First-principles data

Q: What does transition-state theory on HSE06-D3(BJ)//r²SCAN+rVV10 give for the reaction O-H* + MoCp2H2 → O-MoH(C5H5)2* + H2 (MoCp2H2 = bis(cyclopentadienyl)dihydridomolybdenum) at a full inhibitor layer of (dimethylamino)trimethylsilane (bound by SiMe3(NMe2) + H* → SiC3H9* + C2H7N; 2.8 per nm²), less one molecule per cell, on amorphous SiO2 with 4.1 OH per nm² (1.45 nm² cell, gas at 10 Pa) (remark: not checked against measurements; a spectator ligand has slipped on or left its metal; one patch of a glass that a learned potential made; the slab has a lower form; with estimated vibrations)?
A: The Arrhenius activation energy of the reaction from the adsorbed state (250 °C) is 2.64 eV, the log10 of the rate constant of the reaction from the adsorbed state in s⁻¹ (250 °C) is -12.7, the log10 of the reverse rate constant in s⁻¹ (250 °C) is -5.6 and the log10 of the reaction probability per collision (250 °C) is -23.0.